Calculated properties

Compound  Symmetry  Case  Method  Remark  Core-level Ti 2p binding-energy shift (relative to Ti on Hf's site at charge 0) [eV]
monoclinic HfO2  P2_1/c  Ti–N complex (Ti(Hf)–N(O)), charge -1, on the O site with 4 Hf at 2.14 to 2.25 Å, atom: Ti with 1 N at 1.94 Å and 6 O at 1.96 to 2.35 Å, part of the defect  HSE06 ΔSCF on r2SCAN geometries  such values missed their lab check, which had only other elements  -1.05